Simulation summary

* InGa2AlP4 (space group No. 156), using the InGa2AlAs4 cell parameters: HSE06 hybrid DFT average nearest-neighbor distance ⟨dNN⟩ 2.480 Å, average P-site bond length (4 nearest neighbors) 2.508 Å
* TaNbCTe2 (space group No. 12): rVV10 (remark: without LO-TO splitting) maximum zone-center phonon frequency (no LO-TO splitting) 549 1/cm
* gallium vanadate (space group No. 82), pressure: 4 GPa: r2SCAN meta-GGA (remark: doubtful: it relaxed to a cell whose proportions differ from the given one's by over 8%) V/N 13.7 Å^3/atom
* Ba2Au2Ag2SnGe3 (space group No. 5): DFT (PBEsol) mean interatomic distance between germanium and its 5 nearest neighbouring atoms 2.645 Å, mean interatomic distance between tin and its 5 nearest neighbouring atoms 2.805 Å
* HgMg3S2Te2 (space group No. 156): MACE-MPA-0 (machine-learned potential) G_VRH 14.53 GPa, Hill-averaged Young's modulus 38.90 GPa, elastic constant C11 64.35 GPa, elastic constant C12 34.89 GPa, elastic constant C13 26.86 GPa, elastic constant C33 57.79 GPa
* Ni2AgIn3 (space group No. 65): DFT (PBEsol) E_f -0.13 eV/atom
* Mg2Hg2ZnS5 (space group R3m): r2SCAN meta-GGA lowest zone-center optical phonon frequency (negative if imaginary) 19.92 1/cm
* Si2ZrTiO8 (space group No. 35): HSE06 hybrid DFT theoretical minimum direct energy gap 3.672 eV